We ran HISS on C replacing Si near the SiO2/4H-SiC interfaces on both polar faces (model 3) (a-SiO2/4H-SiC(0001) Si-face, interface 1, 1.7 Å into the a-SiO2, site bonded to 4 O) (remark: one site in one model; a metastable level in HSE06; the same calculation in HSE06 missed its lab check) and found that its -1/-2 trap level above the valence band edge of 4H-SiC is 2.91 eV.